Ag2NiSn in Pmn21, -2.4% biaxial strain in the (010) plane, other dimensions held by GGA-PBE -> D(E) averaged from about 0.2 eV below to about 0.2 eV above EF 0.448 states/eV per atom
hcp V in P63/mmc by WC -> D(E) averaged from about 0.2 eV below to about 0.2 eV above EF 1.728 states/eV per atom
C1 In1 Sn1 V1 in P3m1, trigonal, at 1.5 GPa by GGA-PBE -> D(E) averaged from about 0.2 eV below to about 0.2 eV above EF 0.614 states/eV per atom, spin polarization near the Fermi level 31.97 %, maximum local spin moment 0.302 Bohr magnetons
MnFePtPd in Pmmm by TPSS (remark: not the ground state) -> D(E) averaged from about 0.2 eV below to about 0.2 eV above EF 1.029 states/eV per atom, mean Fermi speed 3.210 10⁵ m/s, spin polarization near the Fermi level -51.48 %, maximum local spin moment 3.603 Bohr magnetons
C2 Hf2 N3 Nb3 in C2/m, monoclinic, +4.5% shear strain between [010] and [100] by rSCAN -> D(E) averaged from about 0.2 eV below to about 0.2 eV above EF 0.350 states/eV per atom
rock-salt SiC in Fm-3m by GGA-PBE -> D(E) averaged from about 0.2 eV below to about 0.2 eV above EF 0.138 states/eV per atom
palladium (Pd) in Im-3m, cubic by revPBE -> D(E) averaged from about 0.2 eV below to about 0.2 eV above EF 1.400 states/eV per atom, mean Fermi speed 4.302 10⁵ m/s
C5 Hf1 Nb4 in R-3m, rhombohedral, +2.4% biaxial strain in the (0001) plane, other dimensions held by GGA-PBE (remark: doubtful) -> D(E) averaged from about 0.2 eV below to about 0.2 eV above EF 0.251 states/eV per atom
Pd4SiGe3 in I4mm, -2.4% uniaxial strain along [100] by r²SCAN -> D(E) averaged from about 0.2 eV below to about 0.2 eV above EF 0.235 states/eV per atom, energy relative to the unstrained structure 5.896 meV per atom, uniaxial normal stress (compression negative) -5.105 GPa
Ge1 Ni3 Pt1 Si3 in Pm, monoclinic, +1.5% biaxial strain in the (010) plane by GGA-PBEsol -> D(E) averaged from about 0.2 eV below to about 0.2 eV above EF 0.331 states/eV per atom, energy relative to the unstrained structure 2.864 meV per atom, average in-plane stress (tensile positive) 2.498 GPa
Mo1 Re1 S4 in Cm, monoclinic, -1.2% uniaxial strain along [010] by GGA-PBEsol -> D(E) averaged from about 0.2 eV below to about 0.2 eV above EF 0.419 states/eV per atom
tetragonal chromium monoboride, +6.75% shear strain between [110] and [001] by vdW-DF-C09 -> D(E) averaged from about 0.2 eV below to about 0.2 eV above EF 0.544 states/eV per atom
Ge3 Si4 Sn3 in Imm2, orthorhombic, -0.75% biaxial strain in the (001) plane by GGA-PBEsol -> D(E) averaged from about 0.2 eV below to about 0.2 eV above EF 0.073 states/eV per atom, energy relative to the unstrained structure 1.068 meV per atom, average in-plane stress (tensile positive) -0.836 GPa
Ni3 Pd1 in R-3m, rhombohedral by SCAN -> D(E) averaged from about 0.2 eV below to about 0.2 eV above EF 1.139 states/eV per atom, mean Fermi speed 3.306 10⁵ m/s, spin polarization near the Fermi level -72.70 %, maximum local spin moment 0.839 Bohr magnetons
Cd1 In2 O6 Sn1 in P-6m2, hexagonal by GGA-PBE -> D(E) averaged from about 0.2 eV below to about 0.2 eV above EF 0.101 states/eV per atom
Au1 In3 in I4/mmm, tetragonal by r²SCAN+rVV10 -> D(E) averaged from about 0.2 eV below to about 0.2 eV above EF 0.438 states/eV per atom, mean Fermi speed 12.98 10⁵ m/s
CoTaS4 in P-6m2, at 0.5 GPa by rev-vdW-DF2 -> D(E) averaged from about 0.2 eV below to about 0.2 eV above EF 0.725 states/eV per atom
HfTiN in Pmn21, +0.8% uniaxial strain along [010] by r²SCAN -> D(E) averaged from about 0.2 eV below to about 0.2 eV above EF 0.428 states/eV per atom, energy relative to the unstrained structure 0.486 meV per atom, uniaxial normal stress (compression negative) 1.016 GPa
Ge2 Pt6 Si1 in P-6, hexagonal by AM05 -> D(E) averaged from about 0.2 eV below to about 0.2 eV above EF 0.207 states/eV per atom
Co1 La2 Mn1 Si2 in P-4m2, tetragonal, +2% biaxial strain in the (001) plane by PW91 -> D(E) averaged from about 0.2 eV below to about 0.2 eV above EF 0.898 states/eV per atom, spin polarization near the Fermi level -28.71 %, maximum local spin moment 1.048 Bohr magnetons
ZrWN2 in P-3m1 by r²SCAN -> D(E) averaged from about 0.2 eV below to about 0.2 eV above EF 0.280 states/eV per atom, mean Fermi speed 3.698 10⁵ m/s
Bi2 La1 Li1 in P4/nmm, tetragonal, +1.5% uniaxial strain along [110] by GGA-PBEsol (remark: doubtful) -> D(E) averaged from about 0.2 eV below to about 0.2 eV above EF 0.315 states/eV per atom, energy relative to the unstrained structure 0.733 meV per atom
Si2 Ti1 Zr1 in Pmmm, orthorhombic, at 9 GPa by LAK -> D(E) averaged from about 0.2 eV below to about 0.2 eV above EF 0.427 states/eV per atom, mean Fermi speed 5.709 10⁵ m/s
Al2 Cu1 Ru1 in P4/mmm, tetragonal, -3% biaxial strain in the (100) plane, other dimensions held by GGA-PBE -> D(E) averaged from about 0.2 eV below to about 0.2 eV above EF 0.294 states/eV per atom, mean Fermi speed 6.628 10⁵ m/s, average in-plane stress (tensile positive) -12.27 GPa
Cu3 Pt1 in Pm-3m, cubic, at 7.5 GPa by GGA-PBEsol (remark: doubtful) -> D(E) averaged from about 0.2 eV below to about 0.2 eV above EF 0.478 states/eV per atom, mean Fermi speed 5.075 10⁵ m/s
dyscrasite (Ag3Sb) in Pmm2, orthorhombic, -2% uniaxial strain along [001] by GGA-PBEsol -> D(E) averaged from about 0.2 eV below to about 0.2 eV above EF 0.287 states/eV per atom, mean Fermi speed 9.400 10⁵ m/s, energy relative to the unstrained structure 1.380 meV per atom, uniaxial normal stress (compression negative) -1.019 GPa
Al2 Mn2 Pb1 Si1 in P4mm, tetragonal by MS2 -> D(E) averaged from about 0.2 eV below to about 0.2 eV above EF 0.329 states/eV per atom, spin polarization near the Fermi level -54.29 %, maximum local spin moment 1.760 Bohr magnetons
C2 Hg1 Ti2 in P4mm, tetragonal, -1.5% uniaxial strain along [110] by DFT-LDA -> D(E) averaged from about 0.2 eV below to about 0.2 eV above EF 0.281 states/eV per atom
Sn3Si in P3m1, -2.25% uniaxial strain along [0001], other dimensions held by GGA-PBE -> D(E) averaged from about 0.2 eV below to about 0.2 eV above EF 0.083 states/eV per atom, energy relative to the unstrained structure 5.105 meV per atom, uniaxial normal stress (compression negative) -2.302 GPa
A15 Mo3Pt by DFT-LDA -> D(E) averaged from about 0.2 eV below to about 0.2 eV above EF 1.014 states/eV per atom
O6 Re1 Tc1 in P4/mmm, tetragonal by DFT-LDA -> D(E) averaged from about 0.2 eV below to about 0.2 eV above EF 0.250 states/eV per atom
As2 Cu2 Sr1 in I4/mmm, tetragonal by GGA-PBEsol -> D(E) averaged from about 0.2 eV below to about 0.2 eV above EF 0.392 states/eV per atom, orientationally averaged unscreened plasma frequency 4.036 eV, free-carrier plasma energy in the ab plane 4.113 eV, free-carrier plasma energy in the c direction 3.878 eV, ρ × λ (directional average) 16.60 10⁻¹⁶ Ω m², resistivity–mean free path product in the basal plane 16.80 10⁻¹⁶ Ω m²